Computed values

crystal, space group, case, method, computed band-gap energy [eV]
CoPdNi4B2, Pm, -, HSE03, 0.00
tetragonal PdMoTiHf, P4mm, "(110) slab, 4.6 Å thick film", mBEEF, 0.00
orthorhombic ScHfGe2Sb2, Imma, -, r2SCAN meta-GGA, 0.00
tetragonal In2CuAgTe4, I-42m, "(100) slab, 15.8 Å thick film", N12-SX, 0.85
CuSnSbSe3, P21/m, -, HSE12s, 0.65
Zr4CuC2N, R-3m, "(11-20) surface, 4.9 Å film", HISS, 0.00
monoclinic HfCu2SSe2, C2/m, "(001) slab, 19.9 Å thick film", HSE06 hybrid DFT, 1.45
triclinic ThCs2H2S4, P-1, "(110) slab, 6.5 Å thick film", HSE12s, 3.44